- third transition state (TS3) in the aqueous H2SO5 oxidation of the Ge-Si bond of the GeH(OH)2-SiH3 cluster model of SiGe, 3 further explicit waters, etchant at 1 mol/L, its parts already together, multistep oxidation; at this point: Ge-O forms, O-O breaks and 3 H transfers: B3LYP-D4/C-PCM Ge-Si distance (bond to the leaving group) 3.146 Å, magnitude of the imaginary frequency 398 cm-1, Ge-O distance (forming bond) 2.513 Å, angle between the forming bond and the bond to the leaving group 33 degrees